Computed values

Task: estimate the r2SCAN+rVV10 result for the BaAl₂O(BO₃)₂(0001) surface (space group R32, #155) (remark: about 2.4 eV more on a face of like energy).
Answer: χ (semilocal DFT) -0.82 eV and ionisation energy I at the semilocal level 4.31 eV